rhombohedral Ga₇Te₁₀ (011̄2) deposited on orthorhombic SrZrO₃ (001) by r2SCAN+rVV10 with HSE06 band edges → valence band lineup (Ga₇Te₁₀ measured from SrZrO₃) 2.88 eV, conduction band lineup (Ga₇Te₁₀ measured from SrZrO₃) -0.93 eV
monoclinic Ni₃Sn₄ (001)/orthorhombic BaTiO₃ (100) junction by r2SCAN+rVV10 → minimum interfacial distance 1.93 Å, interface dipole Δ 0.17 eV
P4/mmm FePd(001) on F-43m ZnTe(100) by r2SCAN+rVV10 with HSE06 band edges (remark: this method failed a lab check: a barrier's change between two metals on one substrate) → E_c − E_F at the interface 1.59 eV, E_F − E_v at the interface 0.44 eV
Zr(0001) on Hf-ended SrHfO3(101) (orthorhombic perovskite structure) by r2SCAN+rVV10 (remark: this method failed a lab check: a work of adhesion's change between two substrates) → separation work 2.03 J/m2, W_adh (upper limit 2 × metal surface energy) 2.03 J/m2, Young's contact angle 88 degrees
cubic ZnS (100) deposited on β-In₂S₃ (001) by r2SCAN+rVV10 with HSE06 band edges → valence band lineup (ZnS measured from In₂S₃) 0.38 eV, conduction band lineup (ZnS measured from In₂S₃) 1.85 eV
ML SnSe on a Re (0001) electrode by r2SCAN+rVV10 with HSE06 band edges (remark: the sheet didn't stay whole; this method failed a lab check: a barrier's change between two contacts, against spectra) → E_c − E_F at the interface 0.78 eV, E_F − E_v at the interface 0.765 eV
TiN(111)/4H-SiC(0001) interface with Pt substituted for Ti, areal density 3.05 × 10¹⁴ cm⁻² by r2SCAN meta-GGA (remark: the contact is strongly strained; a lone dopant may differ; an idealized interface; this method failed its lab check on Si and Ge) → bulk-to-interface segregation energy ΔE_seg (TiN bulk reference) -0.10 eV
cubic GeTe (100)/tetragonal AlGaAs₂ (100) [zincblende (110)] junction by r2SCAN+rVV10 → ideal work of separation (W_sep) 0.72 J/m2, minimum interfacial distance 2.53 Å, interface dipole Δ -0.88 eV
I4/mcm Nb5Si3(100) on P6/mmm ThNi2(10-11) by r2SCAN+rVV10 → ideal work of separation (W_sep) 3.53 J/m2, minimum interfacial distance 2.24 Å, work function of Nb₅Si₃ minus that of ThNi₂ 1.04 eV
ScRh in contact with SiGe (001) by r2SCAN with HSE06 band edges (remark: this method failed its lab check) → E_c − E_F at the interface 0.44 eV, E_F − E_v at the interface 0.59 eV
cubic InP (110)/tetragonal CdSnP₂ (110) junction by r2SCAN+rVV10 → ideal work of adhesion 1.64 J/m2, minimum distance across the interface 2.52 Å, interface dipole Δ -0.04 eV
orthorhombic In₄Se₃ (100) deposited on tetragonal AgAlS₂ (110) by r2SCAN+rVV10 with HSE06 band edges → valence band lineup (In₄Se₃ measured from AgAlS₂) 1.38 eV, conduction band lineup (In₄Se₃ measured from AgAlS₂) -1.19 eV